Calculated properties

- gas-phase dissociative electron attachment e⁻ + Fe(chd)(CO)2 → Fe(chd)(CO)⁻ + CO, chd: 1,3-cyclohexadiene: PBE0-D3(BJ)//ωB97X-D3(BJ) (remark: not checked against measurements; the double hybrid and the other functionals disagree; a ground state's spin is unsure) thermochemical threshold at 0 K 0.29 eV
- gas-phase dissociative ionization e⁻ + triaz → CH3CHNNNCH(CH3)2⁺ + CH3 + 2 e⁻, parent molecule: the neutral radical of the 1,3-diisopropyltriazenido ligand: B2GP-PLYP-D3(BJ)//ωB97X-D3(BJ) (remark: not checked against measurements) thermochemical threshold at 0 K 8.94 eV
- gas-phase dissociative ionization e⁻ + nPrNH2 → CH3CH2CH2NH⁺ (rearranged) + H + 2 e⁻, parent molecule: propylamine: ωB97M-V//ωB97X-D3(BJ) thermochemical threshold at 0 K 9.34 eV
- gas-phase negative ion formation via e⁻ + (SiF3)2O → SiF3OSiF2⁻ + F, parent molecule: hexafluorodisiloxane: PBE0-D3(BJ)//ωB97X-D3(BJ) (remark: not checked against measurements) thermochemical threshold at 0 K 4.15 eV
- gas-phase dissociative electron attachment e⁻ + BMeBr → BBr + CH3⁻: CCSD(T)//ωB97X-D3(BJ) (remark: not checked against measurements) thermochemical threshold at 0 K 2.65 eV
- the gas-phase dissociative electron attachment e⁻ + HfI(NMe2) → HfI + NMe2⁻: PBE0-D3(BJ)//ωB97X-D3(BJ) (remark: not checked against measurements) thermochemical threshold at 0 K 3.74 eV
- gas-phase DEA channel HfCl(NH2)3 + e⁻ → HfCl(NH2)2 + NH2⁻: ωB97M-V//ωB97X-D3(BJ) (remark: not checked against measurements) thermochemical threshold at 0 K 3.98 eV
- electron-induced heterolytic dissociation Co(SiH3)(CO)2 → Co(SiH3)(CO)⁻ + CO⁺ in the gas phase: ωB97M-V//ωB97X-D3(BJ) (remark: not checked against measurements; unsure, as CCSD(T) disagrees; a ground state's spin is unsure; spin-contaminated) thermochemical threshold at 0 K 13.61 eV
- the gas-phase ion-pair formation e⁻ + BMe2(OH2) → BMe2⁻ + H2O⁺ + e⁻: ωB97M-V//ωB97X-D3(BJ) (remark: not checked against measurements) thermochemical threshold at 0 K 12.61 eV
- gas-phase ion-pair formation e⁻ + ZnEt(SMe) → Zn(SMe)⁻ + C2H5⁺ + e⁻: PBE0-D3(BJ)//ωB97X-D3(BJ) (remark: not checked against measurements) thermochemical threshold at 0 K 9.28 eV
- the gas-phase dissociative ionization e⁻ + dmp → (CH3)2NCH2CHCH2 + H⁺ + 2 e⁻, parent molecule: 3-dimethylaminopropyl radical: PBE0-D3(BJ)//ωB97X-D3(BJ) (remark: not checked against measurements) thermochemical threshold at 0 K 15.14 eV
- the gas-phase dissociative electron attachment e⁻ + V(SH)2 → V(SH) + SH⁻: B2GP-PLYP-D3(BJ)//ωB97X-D3(BJ) (remark: not checked against measurements) thermochemical threshold at 0 K 1.34 eV
- H⁻ formation from gaseous AcOH by electron-induced ion-pair dissociation, leaving a rearranged OAc⁺ fragment, parent molecule: acetic acid: CCSD(T)//ωB97X-D3(BJ) (remark: not checked against measurements) thermochemical threshold at 0 K 11.59 eV
- gas-phase dissociative ionization e⁻ + GaMe(OMe) → GaMe + OCH3⁺ (rearranged) + 2 e⁻: B2GP-PLYP-D3(BJ)//ωB97X-D3(BJ) (remark: not checked against measurements) thermochemical threshold at 0 K 9.55 eV
- gas-phase dissociative electron attachment e⁻ + Ti(SiMe3)Cl3 → TiCl3⁻ + SiMe3: PBE0-D3(BJ)//ωB97X-D3(BJ) (remark: not checked against measurements) thermochemical threshold at 0 K -0.21 eV
- the gas-phase ion-pair formation e⁻ + Zn(NCO) → Zn⁺ + NCO⁻ + e⁻: r2SCAN-D4//ωB97X-D3(BJ) (remark: not checked against measurements) thermochemical threshold at 0 K 8.12 eV
- gas-phase electron-impact dissociative ionization RuI(CO)3 + e⁻ → CO⁺ + RuI(CO)2 + 2e⁻: CCSD(T)//ωB97X-D3(BJ) (remark: not checked against measurements) thermochemical threshold at 0 K 15.29 eV
- gas-phase dissociative ionization e⁻ + Al(iPr)Cl → Al(iPr)⁺ + Cl + 2 e⁻: PBE0-D3(BJ)//ωB97X-D3(BJ) (remark: not checked against measurements) thermochemical threshold at 0 K 10.86 eV
- gas-phase electron-impact dissociative ionization BF + e⁻ → B⁺ + F + 2e⁻: r2SCAN-D4//ωB97X-D3(BJ) (remark: not checked against measurements) thermochemical threshold at 0 K 16.49 eV
- gas-phase negative ion formation via e⁻ + SiHClBr → SiClBr⁻ + H: B2GP-PLYP-D3(BJ)//ωB97X-D3(BJ) (remark: not checked against measurements) thermochemical threshold at 0 K 0.69 eV
- gas-phase dissociative ionization e⁻ + GaCl3(PMe3) → GaCl2(PMe3)⁺ + Cl + 2 e⁻: ωB97M-V//ωB97X-D3(BJ) (remark: not checked against measurements) thermochemical threshold at 0 K 10.47 eV
- gas-phase DEA channel GeO(OH)2 + e⁻ → GeO(OH) + OH⁻: PBE0-D3(BJ)//ωB97X-D3(BJ) (remark: not checked against measurements) thermochemical threshold at 0 K 2.15 eV
- the gas-phase ion-pair formation e⁻ + Mo(NtBu) → Mo⁻ + NtBu⁺ (rearranged) + e⁻: ωB97M-V//ωB97X-D3(BJ) (remark: not checked against measurements; unsure, as CCSD(T) disagrees; a ground state's spin is unsure) thermochemical threshold at 0 K 8.72 eV
- gas-phase electron-impact dissociative ionization e + Al(CF3)Cl → AlCl⁺ + CF3 + 2e: PBE0-D3(BJ)//ωB97X-D3(BJ) (remark: not checked against measurements) thermochemical threshold at 0 K 10.42 eV